Simulation summary

crystal  symmetry  system  theory  remark  result
(0001) surface of LaF3  -  ligand transfer F* + TiBr4 → Br* + TiFBr3, which hands Br to a top La atom (originally bonded to 9 F), 1.33 nm² cell  transition-state theory on RPBE//r²SCAN+rVV10  r2SCAN+rVV10 missed its lab check on barriers; a higher saddle may lie on the way; other bonds change too; the saddle may be that of another motion  log10 of the rate of crossing the barrier in s⁻¹ (from the gas at 1 Torr, per free site, 350 °C) -6.1
first transition state in the aqueous cleavage of the Si-Si bond of SiH3-SiH3 (a cluster model of silicon) by HF  -  6 further explicit waters, etchant at 1 mol/L, associative path; at this point: Si-F forms  ωB97M-V/SMD//B3LYP-D4  -  Si-Si Wiberg bond order (bond to the leaving group) 1; intrinsic atomic orbital charge on the central Si 0.47 e; intrinsic atomic orbital charge on the leaving Si 0.37 e; Si-F Wiberg bond order (forming bond) 0.14
hydroxylated (0001) surface of wurtzite ZnO with 5.6 bridging OH groups per nm²  -  O atom (bonded to H and C, and to Zn of the surface; donating an H bond to O) of intact adsorbed iPrOH, coverage 0.92 per nm²  r²SCAN on r²SCAN+rVV10 geometries  the slab has an unscreened polarization field; at best metastable, as a reacted form is lower; a bond of the surface opens  Bader charge of O (ground state) -1.24 e; Bader charge of O (with the core hole, counting its charge) -0.74 e; adsorbate's gain of Bader electrons with the core hole (which overstates the charge transfer) 0.22
SiH3 adsorbate on the NiSi(111) slab with mixed Ni–Si termination and a pre-existing adlayer of 1.7 CH2CHCH2 units per nm²  -  1.16 nm² cell  RPBE//rev-vdW-DF2  the same calculation in rev-vdW-DF2 missed its lab check on clean surfaces  formation energy (against SiH4(g) and H2(g)) -0.48 eV; change in adsorption energy from the clean surface (positive if weaker) 0.05 eV
V_O–F complex near the interface of Al2O3 with As-terminated In0.5Ga0.5As(001)  -  1.8 Å into the amorphous Al2O3 from interface 1, the upper As-terminated (001) face of In0.5Ga0.5As against Al2O3  HSE06  one site in one model; a metastable level; the glass itself may hold the carrier; this method missed its lab check  transition level above valence band of In0.5Ga0.5As (0/-1) 0.44 eV
the aqueous cleavage of the Ga-As bond of Ga(OH)2(H2O)-AsH2 (a cluster model of GaAs) by HCl  -  3 further explicit waters, etchant at 1 mol/L, its parts already together, a path on which the metal first binds the new group  B3LYP-D4/C-PCM  this method missed its lab check; the metal has fewer neighbors than in many solids, so may react far more easily than its film; the metal may hold too few waters; ωB97M-V's barriers on metals are below measured ones  Gibbs energy rise at 25 °C (between the two points that set ωB97M-V's barrier) 75.3 kJ/mol
the reaction Sc(MeCp)3* + H* → Sc(MeCp)2* + MeCpH* on Sc/Si-terminated ScSi(010) (axes c < a < b)  -  MeCpH: 1-methylcyclopentadiene  RPBE//rev-vdW-DF2  this method puts whole depositions too far uphill; an adsorbed state has a lower form, perhaps behind a barrier  reaction energy (each species adsorbed separately) -0.03 eV
short-circuited Pt(111)/wurtzite Al0.67Sc0.33N(0001)/Pt(111) capacitor  -  8 cation planes thick, ordered alloy with zigzag chains of the rarer cation, fcc Pt strained to fit the film, abrupt single-domain model, polarized from bottom to top, with one added N atom in the layer of cation plane 3 from the bottom, one per 55 Å², neutral cell, planes counted from the interface that the polarization points away from  r²SCAN+rVV10  not checked against measurements  out-of-plane polar cation-anion offset in cation plane 1 0.45 Å; out-of-plane polar cation-anion offset in cation plane 2 0.53 Å; out-of-plane polar cation-anion offset in cation plane 3 0.65 Å; out-of-plane polar cation-anion offset in cation plane 4 0.51 Å; out-of-plane polar cation-anion offset in cation plane 5 0.50 Å; out-of-plane polar cation-anion offset in cation plane 6 0.50 Å
gas-phase reaction Al(CH3)3 + CH3CH2OH → Al(CH3CH2O)(CH3)2 + CH4  -  -  ωB97X-D3(BJ)  -  reaction entropy at 298 K and 1 bar -20.8 J/(mol K); zero-point contribution to the reaction enthalpy 1.6 kJ/mol
aqueous conversion of [Co(C2H4NO2)3]⁻ (octahedral, quartet, ligand bound by 3 amine N and 3 carboxyl O) to [Co(C2H4NO2)3(H2O)]⁻ (octahedral, quartet, ligand bound by 3 amine N and 2 carboxyl O)  -  balanced by liquid water; ligand, in any protonation state: glycinate  ωB97M-V/SMD//B3LYP-D4 with no outer waters  not checked against measurements  standard Gibbs energy change at 25 °C 27.7 kJ/mol
amorphous In-Zn mixed oxide with a molar In-to-Zn ratio of 5:1  -  O atom (bonded to 4 In; 3.49 Å from the defect) at an O vacancy (charge 0; the missing O was bonded to 1 In and 2 Zn; nearest metals Zn at 1.6 Å, Zn at 1.6 Å, In at 1.8 Å, In at 3.1 Å and In at 3.6 Å)  r2SCAN  such values missed their lab check; a learned potential made the glass  quadrupole coupling C_Q of ¹⁷O 2.93 MHz; field-gradient asymmetry η 0.69
all-amorphous Al2O3-on-In3GaZn2O8 stack  -  O atom (bonded to 2 Al at 1.77 to 1.79 Å and 1 In at 2.18 Å; 2.6 Å from the defect's centre; 2.2 Å into the amorphous Al2O3 from the interface) at an O vacancy (charge +2; 1.2 Å into the amorphous Al2O3 from the interface) in a stack  r²SCAN ΔSCF on HSE06 geometries  atoms' shifts narrowly missed their lab check; one small model of the interface; includes a wider rearrangement of the stack  core-level O 1s binding-energy shift (relative to the same atom without the defect) 0.04 eV
Hf interstitial in a-NbN  -  relaxed from the largest voids, mean over sites  RPBE on r²SCAN geometries  not checked against measurements; a learned potential made the glass  solution energy (against bulk Hf) -1.28 eV
monoclinic ZrO2  P21/c  F on O's site next to Ti on Zr's site, charge 0, spin 1/2, on the O site with 3 Zr at a mean 2.09 Å, about C1 symmetry, nucleus: O with 1 Ti at 2.08 Å and 3 Zr at 2.14 to 2.24 Å, 2.08 Å from the atom with the most spin  HSE06  -  principal ¹⁷O hyperfine value (smallest in size) 4.36 MHz; principal ¹⁷O hyperfine value (middle in size) -4.44 MHz; principal ¹⁷O hyperfine value (largest in size) 5.63 MHz; core-polarization part of the isotropic ¹⁷O hyperfine coupling 0.84 MHz
α-Al2O3  -  Cd substitutional on Al, charge -1  r²SCAN + T-matrix  not checked against measurements; the defect's scattering is probably a little low; a charged defect's resonance can depend on the cell's size  lowest resonant phonon-scattering frequency (sharp or broad, from the scattering phase shifts) 3.4 THz
c-BAs  -  Mo interstitial, neutral, 1e20 defects/cm³  HSE06 (partly with r²SCAN force constants) + T-matrix and Boltzmann transport  the same calculation in r2SCAN missed its lab check; from a small supercell, whose images affect the defect strongly  lattice thermal conductivity at 300 K (free paths limited by boundaries to 20 nm) 13.9 W/(m K); lattice thermal conductivity at 300 K (free paths limited by boundaries to 100 nm) 26.9 W/(m K); lattice thermal conductivity at 300 K (free paths limited by boundaries to 1000 nm) 42.5 W/(m K)